Computed values

Q: What does r2SCAN + T-matrix and Boltzmann transport give for Be on Si's site in 3C-SiC (F-43m) (charge -2, no free-carrier scattering, 1e20 defects/cm³) (remark: this method missed its lab check on dopants that give free carriers; the defect's scattering is probably a little low; the change in the bonds probably reaches beyond the atoms calculated)?
A: The phononic thermal conductivity kph at 200 K is 671 W/mK, the phononic thermal conductivity kph at 400 K is 280 W/mK and the phononic thermal conductivity kph at 600 K is 180 W/mK.